| Formula | Symmetry | Theory | Remark | Heat of formation [eV per atom] | experiment |
|---|---|---|---|---|---|
| alpha-PbO2 | Pbcn | GAM | doubtful: it includes the strain energy of another functional's geometry | -0.65 | formation enthalpy -265.8 kJ/mol (α, 298 K) |
| V-W-Sn compound V₂W₆Sn | Immm, #71 | r2SCAN | - | 0.14 | - |
| zirconium titanium germanide (Zr₄Ti₂Ge₃) | Amm2, #38 | PBEsol | - | -0.63 | - |
| NiSeS₅F₂ | P1, #1 | LDA | - | -0.66 | - |
| Zr-Sc-Ir-In compound ZrScIr₃In₂ | Pm, #6 | HSE06 | doubtful: it includes the strain energy of another functional's geometry | -0.77 | - |
| V₄SbSe₈ | F4̄3m, #216 | r2SCAN | - | -0.79 | - |
| Al₈P₅Bi₂As | Pm, #6 | MACE-MPA-0 (machine-learned potential) | - | -0.36 | - |
| palladium iron telluride (PdFeTe₂) | P3̄m1, #164 | LDA | doubtful: it includes the strain energy of another functional's geometry | 0.00 | - |
| Ag2HgI4 | I-42m | PBEsol | - | -0.42 | - |
| iron silicide (Fe₈Si) | I4/mmm, #139 | HSE06 | doubtful: it includes the strain energy of another functional's geometry | 0.36 | - |
| Ba-Ca compound Ba₃Ca | P4/mmm, #123 | optB88-vdW | doubtful: it includes the strain energy of another functional's geometry | 0.04 | - |
| barium lanthanum palladium antimonide (BaLaPd₂Sb₂) | P3̄m1, #164 | HSE06 | doubtful: it includes the strain energy of another functional's geometry | -1.26 | - |